Simulation summary

[r2SCAN] BeAlB [P-6m2]: volume = 9.6 Å³/atom
[LDA] NaLaScTaO6 [Pc, monoclinic]: static dielectric constant = 33.2
[r²SCAN+rVV10] CsInI2 [Pnma, orthorhombic]: bulk modulus = 12 GPa
[HSE06+D3] AlGe3Sb [Pnma, orthorhombic]: calculated band gap = 0.71 eV